Relaxed structures from a DFT study of these cases:
- Mo(CO)6 adsorbed on a full inhibitor layer of octylphosphonic acid (bound by OctPO3H2 → OctPO3H2*; 4.5 per nm²) on amorphous Al2O3 with 7.2 OH per nm²
- the reaction [C8H19O3P]* + Mo(CO)6 → [C8H19O3P]Mo(CO)5* + CO at a full inhibitor layer of octylphosphonic acid (bound by OctPO3H2 → OctPO3H2*; 4.5 per nm²) on amorphous Al2O3 with 7.2 OH per nm²
- the reaction Mo(CO)6 → Mo(CO)5* + CO at a full inhibitor layer of octylphosphonic acid (bound by OctPO3H2 → OctPO3H2*; 4.5 per nm²) on amorphous Al2O3 with 7.2 OH per nm²
- Mo(CO)6 adsorbed on a full inhibitor layer of octylphosphonic acid (bound by OctPO3H2 → OctPO3H2*; 4.5 per nm²), less one molecule per cell, on amorphous Al2O3 with 7.2 OH per nm²
- the reaction [C8H18O3P]* + Mo(CO)6 → [C8H18O3P]Mo(CO)5* + CO at a full inhibitor layer of octylphosphonic acid (bound by OctPO3H2 → OctPO3H2*; 4.5 per nm²), less one molecule per cell, on amorphous Al2O3 with 7.2 OH per nm²
- the reaction Mo(CO)6 → Mo(CO)5* + CO at a full inhibitor layer of octylphosphonic acid (bound by OctPO3H2 → OctPO3H2*; 4.5 per nm²), less one molecule per cell, on amorphous Al2O3 with 7.2 OH per nm²

They can include metastable forms and reference structures, such as a clean host or a free molecule. Learned potentials proposed many of the starting structures, and made any amorphous part.

A slab (Al36C46H109MoO82P5), relaxed in r2SCAN+rVV10 with the first 52 atoms held:
279
Lattice="10.3634 0 0 -0.0736 10.699 0 0 0 40" pbc="T T F"
H 0.559 4.656 6
H 9.607 0.713 6.199
H 5.632 10.403 6.731
O 0.467 5.129 6.829
O 9.748 10.666 6.761
H 9.216 6.821 7.071
O 5.081 10.394 7.52
H 5.85 3.325 7.611
H 1.074 0.032 7.696
O 8.667 6.339 7.703
O 9.895 2.857 7.856
O 7.309 9.059 7.923
O 7.394 1.112 8.008
O 5.21 2.731 8.013
O 2.407 3.369 8.13
Al 9.449 4.684 8.081
Al 1.776 5.05 8.104
O 2.843 6.349 8.106
Al 8.641 10.293 8.097
O 1.708 0.529 8.281
Al 1.059 2.227 8.485
Al 5.694 1.061 8.626
O 7.882 4.029 8.639
O 9.609 8.793 8.656
Al 8.473 2.212 8.85
Al 5.698 9.097 8.78
Al 8.071 7.672 8.858
O 3.776 9.044 9.201
Al 3.864 3.176 9.336
O 0.419 4.942 9.326
O 9.387 0.712 9.424
Al 3.141 7.388 9.432
O 4.031 1.361 9.509
O 6.329 7.542 9.528
Al 2.936 10.63 9.5
O 5.972 10.427 9.972
Al 6.879 4.149 10.114
O 0.801 2.328 10.245
O 5.134 4.168 10.174
Al 10.305 8.272 10.16
O 1.593 7.613 10.329
O 9.011 7.104 10.36
O 7.605 2.534 10.503
O 2.728 4.054 10.619
Al 0.226 0.58 10.739
O 4.096 6.629 10.674
Al 0.954 4.024 10.781
O 1.936 10.629 10.955
O 7.274 5.504 11.122
Al 5.875 6.843 11.183
O 9.971 9.604 11.252
Al 4.009 4.947 11.604
Al 5.953 10.125 11.63
Al 8.89 5.918 11.701
O 10.008 4.515 11.915
Al 8.056 1.834 12.11
Al 2.032 7.202 12.081
O 6.402 8.471 12.206
O 9.761 1.274 12.288
O 4.433 10.577 12.405
O 6.923 0.559 12.626
O 4.621 3.527 12.65
O 5.259 5.964 12.596
O 0.294 7.409 12.632
O 2.522 5.629 12.712
Al 2.626 10.363 12.659
Al 10.137 9.117 12.878
O 2.79 8.521 12.973
O 2.345 1.478 13.198
O 7.755 3.185 13.223
O 8.58 5.935 13.507
O 0.969 10.19 13.489
Al 0.586 1.218 13.685
Al 3.578 2.574 13.677
Al 6.069 3.425 13.739
Al 9.429 4.271 13.833
Al 7.109 8.578 13.885
O 8.854 8.663 13.946
Al 5.331 0.277 13.955
O 0.157 2.862 14.253
Al 5.167 6.231 14.274
Al 9.966 6.927 14.313
O 5.127 1.951 14.444
O 0.474 5.375 14.497
Al 2.234 5.483 14.605
O 2.906 3.809 14.745
O 3.649 10.147 14.722
O 6.521 7.223 14.812
Al 2.867 8.431 14.844
H 0.792 3.233 14.881
O 5.999 4.77 14.887
O 3.601 6.764 14.85
O 6.378 9.927 14.868
O 1.075 7.889 15.094
O 10.309 0.635 15.392
Al 7.519 5.781 15.435
H 3.398 0.02 15.467
O 8.538 4.278 15.519
H 10.276 10.373 15.476
H 9.316 0.94 15.626
H 3.323 3.673 15.653
O 8.004 1.345 15.904
O 9.022 6.876 15.903
H 1.023 7.704 16.042
O 2.8 1.371 16.222
H 8.788 7.776 16.181
Al 7.049 10.623 16.355
Al 8.185 2.944 16.57
O 2.209 5.451 16.608
H 1.968 1.338 16.717
O 2.858 8.711 16.692
H 3.373 1.944 16.765
O 4.012 3.702 17.047
O 8.273 9.48 17.015
H 5.752 3.474 17.14
O 6.894 5.94 17.209
O 6.659 3.253 17.455
H 9.531 5.798 17.459
H 5.291 5.911 17.516
P 3.259 4.917 17.569
O 5.969 0.164 17.658
H 7.979 8.709 17.734
H 8.834 10.115 17.653
O 9.395 2.76 17.828
O 4.368 6.03 17.886
H 0.217 8.614 17.878
P 2.524 8.896 18.16
O 9.15 5.637 18.344
H 0.971 7.071 18.278
H 6.616 2.683 18.374
O 1.131 1.686 18.491
P 7.717 6.307 18.466
C 0.944 8.132 18.543
O 9.399 0.289 18.619
H 1.587 0.788 18.626
H 4.009 7.401 18.598
O 2.439 10.321 18.645
O 7.783 7.795 18.682
P 9.941 1.681 18.77
H 1.884 3.689 18.95
O 3.657 8.226 19.027
H 3.672 0.4 19.087
P 5.872 0.649 19.136
C 2.505 4.568 19.143
O 4.391 1.045 19.412
O 6.712 1.869 19.427
H 1.832 5.382 19.414
H 6.89 4.476 19.741
H 4.36 3.702 19.836
C 7.059 5.539 19.934
H 5.707 9.122 19.881
H 9.78 8.248 20.046
C 0.505 8.345 20.001
H 6.084 5.998 20.126
H 7.319 9.8 20.056
C 3.522 4.276 20.246
C 6.257 10.004 20.218
H 0.732 9.376 20.284
C 9.696 2.256 20.45
H 8.652 2.576 20.512
H 10.333 3.134 20.605
H 3.934 5.221 20.618
H 2.224 7.299 20.785
H 8.958 5.267 20.912
H 0.724 6.384 20.86
H 2.57 2.522 21.035
C 1.152 7.385 20.992
C 7.992 5.732 21.132
H 9.393 0.274 21.202
H 8.185 6.801 21.279
H 0.662 0.864 21.444
C 2.94 3.484 21.411
C 9.97 1.163 21.48
C 5.961 10.285 21.692
H 2.078 4.016 21.836
H 4.922 10.616 21.802
H 6.663 0.412 22.048
H 4.859 2.762 22.02
H 5.578 8.224 22.17
H 7.205 4.072 22.256
C 7.425 5.137 22.411
C 0.979 7.809 22.443
C 3.991 3.249 22.484
H 7.23 8.729 22.489
H 6.464 5.614 22.643
H 1.393 8.816 22.576
C 6.183 9.052 22.564
H 10.274 7.884 22.689
C 9.604 1.56 22.903
H 8.574 1.943 22.919
H 4.349 4.22 22.852
H 2.73 6.782 23.141
H 10.245 2.384 23.245
H 3.192 1.431 23.327
H 1.258 5.838 23.255
H 9.337 4.845 23.356
C 1.664 6.847 23.402
H 9.019 10.257 23.483
C 8.367 5.303 23.594
C 3.532 2.416 23.674
H 8.568 6.372 23.746
H 0.313 10.697 23.835
C 9.721 0.378 23.856
C 5.821 9.297 24.023
H 4.786 9.661 24.075
H 5.508 1.765 24.205
H 2.664 2.892 24.151
H 6.446 10.11 24.417
H 5.35 7.256 24.523
C 4.651 2.248 24.694
H 7.752 3.612 24.775
C 7.826 4.702 24.883
C 1.529 7.223 24.87
H 7.005 7.714 24.877
C 5.968 8.073 24.918
H 5.005 3.24 25.001
H 6.801 5.06 25.047
H 1.907 8.242 25.027
H 0.466 7.246 25.145
C 9.336 0.69 25.294
H 8.314 1.089 25.324
H 3.341 6.293 25.544
H 3.896 0.467 25.65
H 1.944 5.237 25.565
H 9.983 1.488 25.678
C 2.272 6.259 25.786
C 4.277 1.454 25.938
H 9.714 4.78 25.92
H 8.658 9.399 25.856
C 8.665 5.039 26.106
H 0 9.723 26.092
C 9.365 10.168 26.199
H 8.651 6.127 26.26
H 6.275 0.764 26.385
C 5.589 8.349 26.369
H 4.545 8.689 26.418
H 3.452 1.96 26.452
H 6.194 9.185 26.742
O 1.064 3.203 26.834
C 5.462 1.298 26.881
H 5.161 6.319 26.959
H 5.852 2.272 27.183
H 6.818 6.814 27.217
H 8.382 3.265 27.286
C 2.064 6.56 27.263
C 5.782 7.158 27.297
C 8.177 4.339 27.37
H 7.087 4.433 27.433
H 1.01 6.459 27.536
H 2.369 7.582 27.502
C 9.113 10.467 27.67
H 8.198 0.225 27.791
H 5.206 0.738 27.784
C 1.391 3 27.91
H 2.644 5.887 27.901
H 9.91 0.523 28.003
H 8.502 8.466 28.225
H 10.22 8.78 28.466
C 9.224 9.225 28.543
C 8.8 4.897 28.641
H 9.89 4.857 28.594
O 2.619 10.332 28.681
H 8.525 5.945 28.785
C 5.466 7.483 28.75
H 4.428 7.804 28.866
C 2.468 0.673 29.095
O 4.897 3.779 29.129
H 6.103 8.294 29.113
C 3.884 3.3 29.351
H 5.626 6.619 29.398
H 8.479 4.344 29.528
H 9.032 9.445 29.595
Mo 2.025 2.552 29.803
C 0.131 1.943 30.327
C 1.541 4.433 30.483
O 9.439 1.636 30.634
O 1.28 5.479 30.855
C 2.715 2.006 31.663
O 3.104 1.692 32.688

A slab (Al36C46H109MoO82P5), relaxed in r2SCAN+rVV10 with the first 52 atoms held:
279
Lattice="10.3634 0 0 -0.0736 10.699 0 0 0 40" pbc="T T F"
H 0.559 4.656 6
H 9.607 0.713 6.199
H 5.632 10.403 6.731
O 0.467 5.129 6.829
O 9.748 10.666 6.761
H 9.216 6.821 7.071
O 5.081 10.394 7.52
H 5.85 3.325 7.611
H 1.074 0.032 7.696
O 8.667 6.339 7.703
O 9.895 2.857 7.856
O 7.309 9.059 7.923
O 7.394 1.112 8.008
O 5.21 2.731 8.013
O 2.407 3.369 8.13
Al 9.449 4.684 8.081
Al 1.776 5.05 8.104
O 2.843 6.349 8.106
Al 8.641 10.293 8.097
O 1.708 0.529 8.281
Al 1.059 2.227 8.485
Al 5.694 1.061 8.626
O 7.882 4.029 8.639
O 9.609 8.793 8.656
Al 8.473 2.212 8.85
Al 5.698 9.097 8.78
Al 8.071 7.672 8.858
O 3.776 9.044 9.201
Al 3.864 3.176 9.336
O 0.419 4.942 9.326
O 9.387 0.712 9.424
Al 3.141 7.388 9.432
O 4.031 1.361 9.509
O 6.329 7.542 9.528
Al 2.936 10.63 9.5
O 5.972 10.427 9.972
Al 6.879 4.149 10.114
O 0.801 2.328 10.245
O 5.134 4.168 10.174
Al 10.305 8.272 10.16
O 1.593 7.613 10.329
O 9.011 7.104 10.36
O 7.605 2.534 10.503
O 2.728 4.054 10.619
Al 0.226 0.58 10.739
O 4.096 6.629 10.674
Al 0.954 4.024 10.781
O 1.936 10.629 10.955
O 7.274 5.504 11.122
Al 5.875 6.843 11.183
O 9.971 9.604 11.252
Al 4.009 4.947 11.604
Al 5.953 10.125 11.628
Al 8.892 5.916 11.704
O 10.006 4.509 11.917
Al 8.058 1.835 12.11
Al 2.025 7.194 12.076
O 6.401 8.474 12.21
O 9.761 1.274 12.287
O 4.431 10.583 12.393
O 6.921 0.561 12.628
O 4.624 3.532 12.648
O 5.258 5.964 12.594
O 0.284 7.4 12.626
O 2.514 5.621 12.709
Al 2.625 10.365 12.661
Al 10.137 9.113 12.877
O 2.787 8.516 12.958
O 2.335 1.479 13.211
O 7.756 3.182 13.233
O 8.571 5.925 13.515
O 0.972 10.182 13.494
Al 0.569 1.205 13.7
Al 3.572 2.581 13.661
Al 6.068 3.422 13.747
Al 5.332 0.283 13.943
Al 9.419 4.258 13.85
Al 7.105 8.586 13.892
O 8.853 8.66 13.949
O 0.141 2.846 14.281
Al 5.164 6.231 14.271
Al 9.956 6.918 14.311
O 5.114 1.952 14.439
O 0.462 5.364 14.496
Al 2.222 5.472 14.6
O 3.641 10.149 14.697
O 2.903 3.797 14.755
O 3.594 6.756 14.838
O 6.514 7.227 14.811
Al 2.859 8.425 14.817
H 0.754 3.193 14.944
O 5.993 4.771 14.89
O 6.37 9.936 14.875
O 1.069 7.87 15.077
O 10.181 0.59 15.333
H 3.411 0.06 15.426
Al 7.508 5.784 15.445
H 10.104 10.328 15.424
H 9.228 0.944 15.603
O 8.524 4.279 15.55
H 3.336 3.691 15.662
O 9.015 6.878 15.91
O 7.924 1.383 15.956
H 1.033 7.657 16.019
H 8.778 7.777 16.183
O 2.799 1.306 16.312
Al 6.992 10.645 16.381
Al 8.15 2.969 16.63
O 2.18 5.474 16.598
H 3.346 1.99 16.739
O 2.856 8.671 16.661
O 8.24 9.53 17.047
H 2.469 0.772 17.058
O 3.986 3.741 17.059
H 5.713 3.524 17.164
O 6.859 5.971 17.21
O 6.613 3.299 17.498
H 9.483 5.825 17.488
H 5.231 5.971 17.526
P 3.219 4.951 17.576
O 5.887 0.145 17.674
H 7.943 8.753 17.748
H 8.776 10.17 17.704
H 0.151 8.625 17.818
O 9.323 2.786 17.927
O 4.316 6.075 17.915
P 2.455 8.915 18.098
H 0.903 7.094 18.267
H 6.535 2.708 18.388
O 9.1 5.676 18.375
P 7.662 6.342 18.477
C 0.876 8.163 18.497
O 2.336 10.379 18.46
H 3.939 7.473 18.645
O 9.311 0.324 18.706
O 7.722 7.83 18.693
H 1.422 0.866 18.793
P 9.797 1.727 18.932
O 1.008 1.764 18.881
H 1.811 3.739 18.941
O 3.563 8.305 19.039
H 3.578 0.407 19.053
P 5.775 0.636 19.148
C 2.447 4.606 19.14
O 4.288 1.024 19.419
O 6.597 1.864 19.443
H 1.786 5.432 19.407
H 6.826 4.514 19.749
H 4.268 3.689 19.86
C 6.982 5.579 19.938
H 5.628 9.109 19.897
C 0.444 8.419 19.952
H 9.716 8.367 19.993
H 5.999 6.03 20.103
H 7.221 9.814 20.117
H 0.706 9.446 20.223
C 6.152 10.001 20.247
C 3.445 4.295 20.255
C 9.411 2.289 20.59
H 8.365 2.597 20.611
H 3.886 5.231 20.618
H 10.039 3.165 20.79
H 0.6 6.456 20.812
H 2.12 7.342 20.786
H 8.856 5.329 20.97
C 1.044 7.448 20.96
H 2.422 2.589 21.06
C 7.882 5.791 21.157
H 9.086 0.295 21.308
H 8.065 6.863 21.297
C 2.824 3.541 21.425
H 0.352 0.878 21.584
C 9.66 1.179 21.609
C 5.801 10.284 21.709
H 1.978 4.111 21.833
H 4.763 10.627 21.779
H 6.497 0.403 22.091
H 4.712 2.765 22.07
H 5.365 8.231 22.177
H 7.064 4.14 22.27
C 7.278 5.206 22.425
C 0.83 7.876 22.404
C 3.853 3.285 22.516
H 6.31 5.684 22.623
H 10.119 7.97 22.614
H 7.014 8.706 22.551
H 1.258 8.876 22.552
C 5.971 9.049 22.59
H 4.238 4.247 22.881
C 9.279 1.553 23.034
H 8.251 1.94 23.048
H 1.047 5.899 23.219
H 2.538 6.819 23.164
H 2.978 1.503 23.359
H 9.92 2.369 23.396
H 9.162 4.928 23.429
C 1.464 6.901 23.386
C 8.182 5.379 23.636
H 8.658 10.254 23.597
C 3.348 2.478 23.705
H 8.371 6.449 23.795
H -0.032 10.652 23.927
C 9.385 0.356 23.969
C 5.566 9.301 24.036
H 4.533 9.674 24.058
H 2.49 2.988 24.164
H 5.291 1.761 24.273
H 6.187 10.109 24.448
H 5.062 7.265 24.529
C 4.442 2.274 24.745
H 7.546 3.679 24.792
C 1.28 7.273 24.849
C 7.605 4.77 24.905
H 6.713 7.708 24.918
C 5.679 8.077 24.936
H 6.571 5.116 25.036
H 1.669 8.286 25.025
H 4.824 3.255 25.058
H 0.208 7.312 25.085
C 9.031 0.664 25.415
H 8.022 1.095 25.464
H 1.63 5.278 25.553
H 3.049 6.303 25.575
H 3.608 0.522 25.687
H 9.707 1.44 25.794
C 1.973 6.293 25.785
C 4.017 1.496 25.983
H 9.458 4.872 25.999
H 8.302 9.39 25.979
C 8.4 5.111 26.156
H 10.019 9.663 26.195
H 8.362 6.197 26.32
C 9.035 10.137 26.314
C 5.274 8.36 26.378
H 4.229 8.696 26.408
H 5.979 0.737 26.469
H 3.199 2.03 26.48
H 5.87 9.199 26.757
C 5.176 1.299 26.95
O 0.771 3.247 26.863
H 4.847 6.331 26.978
H 5.594 2.259 27.261
H 8.106 3.317 27.302
C 1.729 6.595 27.256
H 6.497 6.838 27.257
C 5.458 7.176 27.319
C 7.888 4.388 27.397
H 6.796 4.47 27.435
H 0.667 6.509 27.502
H 2.042 7.613 27.506
H 4.883 0.747 27.846
C 8.809 10.446 27.786
H 7.909 0.236 27.916
C 1.087 3.042 27.942
H 2.282 5.913 27.909
H 9.632 0.481 28.107
H 8.145 8.467 28.356
H 9.872 8.733 28.588
C 8.477 4.931 28.691
H 9.568 4.894 28.671
C 8.89 9.206 28.666
O 2.286 10.364 28.715
H 8.196 5.977 28.84
C 5.119 7.512 28.764
H 4.078 7.829 28.862
C 2.143 0.706 29.13
H 5.746 8.33 29.13
O 4.59 3.788 29.164
C 3.574 3.315 29.385
H 5.273 6.654 29.422
H 8.135 4.368 29.562
H 8.709 9.439 29.717
Mo 1.707 2.588 29.838
C 10.168 1.995 30.351
C 1.243 4.477 30.507
O 9.11 1.699 30.657
O 0.991 5.528 30.873
C 2.379 2.05 31.707
O 2.759 1.737 32.737

A slab (Al36C46H109MoO82P5), relaxed in r2SCAN+rVV10 with the first 52 atoms held:
279
Lattice="10.3634 0 0 -0.0736 10.699 0 0 0 40" pbc="T T F"
H 0.559 4.656 6
H 9.607 0.713 6.199
H 5.632 10.403 6.731
O 0.467 5.129 6.829
O 9.748 10.666 6.761
H 9.216 6.821 7.071
O 5.081 10.394 7.52
H 5.85 3.325 7.611
H 1.074 0.032 7.696
O 8.667 6.339 7.703
O 9.895 2.857 7.856
O 7.309 9.059 7.923
O 7.394 1.112 8.008
O 5.21 2.731 8.013
O 2.407 3.369 8.13
Al 9.449 4.684 8.081
Al 1.776 5.05 8.104
O 2.843 6.349 8.106
Al 8.641 10.293 8.097
O 1.708 0.529 8.281
Al 1.059 2.227 8.485
Al 5.694 1.061 8.626
O 7.882 4.029 8.639
O 9.609 8.793 8.656
Al 8.473 2.212 8.85
Al 5.698 9.097 8.78
Al 8.071 7.672 8.858
O 3.776 9.044 9.201
Al 3.864 3.176 9.336
O 0.419 4.942 9.326
O 9.387 0.712 9.424
Al 3.141 7.388 9.432
O 4.031 1.361 9.509
O 6.329 7.542 9.528
Al 2.936 10.63 9.5
O 5.972 10.427 9.972
Al 6.879 4.149 10.114
O 0.801 2.328 10.245
O 5.134 4.168 10.174
Al 10.305 8.272 10.16
O 1.593 7.613 10.329
O 9.011 7.104 10.36
O 7.605 2.534 10.503
O 2.728 4.054 10.619
Al 0.226 0.58 10.739
O 4.096 6.629 10.674
Al 0.954 4.024 10.781
O 1.936 10.629 10.955
O 7.274 5.504 11.122
Al 5.875 6.843 11.183
O 9.971 9.604 11.252
Al 4.009 4.947 11.604
Al 5.952 10.126 11.631
Al 8.889 5.92 11.704
O 10.008 4.516 11.917
Al 8.057 1.831 12.109
Al 2.031 7.201 12.08
O 6.399 8.47 12.204
O 9.762 1.272 12.288
O 4.433 10.579 12.409
O 6.926 0.557 12.626
O 4.618 3.526 12.646
O 5.256 5.962 12.595
O 0.291 7.402 12.629
O 2.522 5.629 12.714
Al 2.626 10.363 12.659
Al 10.136 9.114 12.876
O 2.791 8.519 12.972
O 2.341 1.476 13.197
O 7.755 3.182 13.222
O 8.572 5.925 13.519
O 0.97 10.184 13.488
Al 0.582 1.209 13.69
Al 3.575 2.573 13.671
Al 6.067 3.419 13.736
Al 9.435 4.262 13.833
Al 7.105 8.583 13.886
O 8.852 8.65 13.934
Al 5.329 0.276 13.965
O 0.164 2.858 14.252
Al 5.163 6.231 14.272
Al 9.963 6.931 14.316
O 5.12 1.953 14.444
O 0.47 5.376 14.494
Al 2.23 5.484 14.6
O 2.901 3.808 14.741
O 3.642 10.152 14.721
O 6.519 7.219 14.801
Al 2.864 8.436 14.843
H 0.801 3.226 14.88
O 5.999 4.768 14.88
O 3.599 6.765 14.859
O 6.371 9.922 14.869
O 1.075 7.886 15.09
O 10.292 0.628 15.384
Al 7.535 5.776 15.388
H 3.382 0.022 15.464
O 8.541 4.265 15.52
H 10.256 10.367 15.48
H 9.288 0.934 15.625
H 3.302 3.661 15.654
O 7.999 1.323 15.906
O 9.019 6.882 15.905
H 1.017 7.718 16.039
O 2.754 1.356 16.229
H 8.767 7.788 16.184
Al 7.08 10.573 16.372
Al 8.176 2.925 16.565
O 2.19 5.447 16.607
H 1.917 1.307 16.713
O 2.838 8.742 16.689
H 3.313 1.934 16.78
O 8.242 9.358 16.953
H 5.737 3.463 17.083
O 3.967 3.677 17.061
O 6.893 5.954 17.182
O 6.638 3.263 17.418
H 9.518 5.854 17.406
H 5.246 5.884 17.493
P 3.223 4.899 17.575
H 8.818 9.913 17.565
O 5.987 0.154 17.672
O 9.339 2.75 17.871
O 4.348 5.998 17.906
H 0.257 8.441 17.897
H 7.88 8.43 17.959
P 2.545 8.897 18.17
H 6.581 2.691 18.348
O 9.164 5.66 18.303
H 1.15 6.98 18.292
P 7.707 6.239 18.445
O 1.08 1.668 18.499
O 9.34 0.266 18.632
H 1.542 0.78 18.647
H 4.055 7.424 18.572
C 1.024 8.03 18.567
O 2.408 10.303 18.693
P 9.887 1.648 18.791
O 7.73 7.747 18.759
H 1.843 3.674 18.951
O 3.739 8.267 18.985
H 3.666 0.354 19.122
P 5.881 0.655 19.139
C 2.458 4.557 19.148
O 4.393 0.99 19.45
O 6.667 1.921 19.405
H 1.775 5.364 19.424
H 6.937 4.391 19.686
H 4.297 3.665 19.854
C 7.055 5.457 19.894
H 6.054 5.871 20.05
C 0.533 8.185 20.013
H 5.806 9.168 20.033
H 7.419 9.885 20.002
H 10.025 7.534 20.126
H 0.168 9.208 20.145
C 3.47 4.261 20.254
C 6.371 10.077 20.252
C 9.675 2.226 20.478
H 8.621 2.501 20.576
H 10.275 3.134 20.598
H 3.9 5.203 20.618
H 8.928 5.261 20.946
H 2.076 6.925 20.869
H 2.469 2.54 21.034
C 7.93 5.673 21.13
C 1.548 7.858 21.104
H 2.322 8.632 21.14
H 8.057 6.745 21.316
H 9.434 0.281 21.359
H 0.727 0.862 21.394
C 2.852 3.494 21.414
C 10.046 1.175 21.524
C 6.234 10.466 21.723
H 1.989 4.046 21.813
H 6.858 0.698 21.91
H 5.184 10.677 21.956
H 4.759 2.787 22.093
H 7.135 3.947 22.139
C 7.318 5.008 22.353
H 0.151 6.92 22.447
H 7.807 9.168 22.423
C 3.854 3.232 22.527
H 6.332 5.45 22.547
C 0.9 7.722 22.475
H 6.21 8.441 22.458
H 0.351 8.642 22.716
C 6.753 9.375 22.654
C 9.841 1.677 22.948
H 4.164 4.187 22.972
H 8.797 1.996 23.072
H 0.09 2.573 23.109
H 3.12 1.326 23.19
H 2.467 6.516 23.317
H 9.16 4.672 23.412
C 3.321 2.317 23.619
C 8.184 5.141 23.595
C 1.912 7.429 23.575
H 2.651 8.239 23.601
H 8.386 6.202 23.789
H 9.499 10.437 23.844
H 0.864 0.322 23.882
C 10.182 0.637 24.006
H 2.355 2.694 23.981
C 6.612 9.746 24.124
H 5.555 9.948 24.343
H 7.141 10.691 24.31
H 5.267 1.886 24.437
H 7.332 3.456 24.628
C 4.273 2.185 24.798
C 7.541 4.516 24.823
H 0.503 6.477 24.882
C 1.277 7.251 24.949
H 6.608 7.737 24.905
H 8.191 8.494 24.893
H 6.563 4.987 24.994
C 7.127 8.687 25.09
H 0.761 8.177 25.233
H 4.406 3.171 25.262
H 3.8 0.183 25.424
C 9.978 1.138 25.43
H 3.944 8.141 25.482
H 8.926 1.42 25.573
H 0.196 2.057 25.574
H 2.772 5.937 25.761
C 3.801 1.193 25.851
H 9.355 4.157 25.925
C 2.268 6.868 26.048
H 2.759 1.411 26.108
C 8.385 4.648 26.08
H 8.604 5.708 26.258
C 3.309 7.94 26.349
H 9.738 9.893 26.345
H 0.999 10.546 26.333
C 0.021 0.119 26.486
C 6.941 9.09 26.547
H 2.831 8.881 26.634
H 5.876 9.278 26.732
H 7.448 10.048 26.724
H 5.709 1.034 26.866
O 1.864 3.633 26.945
H 1.709 6.644 26.963
C 4.66 1.229 27.105
H 7.557 2.983 27.16
H 3.967 7.638 27.168
C 7.711 4.058 27.312
H 6.711 4.495 27.418
H 6.948 7.104 27.365
H 8.517 7.888 27.385
H 4.615 2.216 27.575
C 7.446 8.063 27.55
H 4.346 0.489 27.845
C 10.2 0.608 27.917
H 0.34 1.574 28.033
H 9.136 0.801 28.103
C 2.071 3.819 28.053
H 9.516 3.875 28.481
C 8.512 4.295 28.582
H 8.616 5.365 28.78
H 10.189 9.34 28.826
H 1.377 10.172 28.811
C 0.301 10.317 28.94
C 7.209 8.494 28.991
O 5.036 5.881 29.117
H 6.142 8.636 29.182
H 7.711 9.442 29.203
C 4.105 5.302 29.439
H 8.046 3.833 29.455
O 0.596 6.844 29.725
H 7.579 7.753 29.702
C 1.264 5.923 29.826
Mo 2.441 4.254 30.026
H 0.128 10.652 29.965
C 3.565 2.55 30.289
O 4.173 1.604 30.48
C 0.805 3.177 30.654
O 10.275 2.574 31.029
C 2.827 4.786 31.972
O 3.044 5.097 33.048
